Crystal & Symmetry & Case & Functional & Remark & Result \\
\hline
L12 TiCo$_{3}$ & #221 & Mn-on-Ti substitution, site fraction 1/8 & r2SCAN & doubtful & substitution energy E$_{sub}$ 0.9 eV \\
Ga$_{6}$N$_{2}$PAs$_{3}$ & #1 & neutral vacant Ga site (site 5 of 6), calculated in a cell of 24 atoms & r2SCAN & - & electronic DOS in a window of about ±0.4 eV centered on the Fermi energy 0.231 states/eV per atom \\
gamma-dinickel orthosilicate & - & - & PBEsol+DMFT & - & calculated electronic band gap 5.0 eV \\
AgInBi & #71 & (001) facet, thickness t = 17.6 Å & HSE06 & - & calculated electronic band gap 0.0 eV \\